Computed values

compound & case & method & remark & result \\
\hline
Pd-doped Σ9 (221)[1$\bar{1}$0] symmetric tilt grain boundary of fcc Cu & A = 0.77 nm² per solute & RPBE & only its sign in r2SCAN was checked against measurements & Rice-Wang strengthening energy per solute atom (positive = strengthening, negative = embrittling), solute left at its as-cleaved site 0.00 eV \\
N interstitial at the (011) twin boundary of C54-type TiSi$_2$ & one solute per 1.13 nm² of boundary, lattice parameters ordered a < b < c & PBEsol & not checked against measurements; the fracture surfaces are metastable & Rice-Wang strengthening energy per solute atom (positive = strengthening, negative = embrittling), solute left at its as-cleaved site -1.44 eV \\
O at the fcc Ir Σ5 (210)[001] symmetric tilt GB & A = 0.83 nm² per solute & PBEsol & only its sign in r2SCAN was checked against measurements; a lower, rearranged form isn't counted; the fracture surfaces are metastable & free-surface minus interface segregation energy per solute atom (Rice-Wang, negative = embrittling), with the most stable site on either fracture surface -2.95 eV \\
interstitial O at the Σ3 (111)[1-10] symmetric tilt grain boundary in CsCl-type RuAl & one solute atom per 0.62 nm² & RPBE & not checked against measurements; the fracture surfaces are metastable & Rice-Wang strengthening energy per solute atom (positive = strengthening, negative = embrittling), solute left at its as-cleaved site -1.43 eV \\
H interstitial at the (101)[010] symmetric tilt GB in θ-CuAl$_2$ & A = 0.92 nm² per solute & PBEsol & not checked against measurements; a lower structure of the clean boundary exists & Rice-Wang strengthening energy per solute atom (positive = strengthening, negative = embrittling), solute left at its as-cleaved site -0.15 eV \\
interstitial F at the coincidence interface of Pnma NiSi(010) with two sheets of graphene & solute density one per 1.13 nm², 4:21 coincidence cell, 12.6° rotation, graphene strained by 2.4% and 1% & r2SCAN+rVV10 & the same calculation in r2SCAN missed its lab check; an idealized interface, with no sites tried inside the graphene & ΔW$_{sep}$ per solute atom (Rice-Wang), solute on the NiSi fracture surface, negative for embrittlement -0.26 eV; ΔW$_{sep}$/A, solute on the NiSi fracture surface -0.04 J/m² \\
P at the fcc Rh Σ7 (321)[$\bar{1}$11] symmetric tilt GB & A = 0.81 nm² per solute & RPBE & only its sign in r2SCAN was checked against measurements & free-surface minus interface segregation energy per solute atom (Rice-Wang, negative = embrittling), with the most stable site on either fracture surface -0.72 eV \\
P on an Al site at the Σ9 (221)[1$\bar{1}$0] symmetric tilt grain boundary of CsCl-structured NiAl & A = 0.74 nm² per solute & RPBE & not checked against measurements; the cut leaves faces that lie above the crystal's plain ones & free-surface minus interface segregation energy per solute atom (Rice-Wang, negative = embrittling), with the most stable site on either fracture surface -0.99 eV \\